crystal  space group  method  result
Ca3Ga2Si2  C2/m  r2SCAN  V_zz(Ga) -2.29 ×10²¹ V/m²; η of the EFG at Ga 0.43; magnitude of e²qQ/h at the Ga site 9.46 MHz; highest ν_NQR(Ga) 4.87 MHz; V_zz(Si) 2.86 ×10²¹ V/m²; η of the EFG at Si 0.03
Zn4Pd5V  P4/mmm  r2SCAN  V 3d projected DOS at the Fermi level (states/eV per V atom) 1.12; Pd 4d projected DOS at the Fermi level (states/eV per Pd atom) 0.13; Zn 3d projected DOS at the Fermi level (states/eV per Zn atom) 0.006